According to r2SCAN meta-GGA, Ca3Rh2In3 in P-62m, #189 has a Ca 3d projected DOS at the Fermi level (states/eV per Ca atom) of 0.27, a Rh 4d projected DOS at the Fermi level (states/eV per Rh atom) of 0.62, an In 5s projected DOS at the Fermi level (states/eV per In atom) of 0.071 and an In 5p projected DOS at the Fermi level (states/eV per In atom) of 0.63.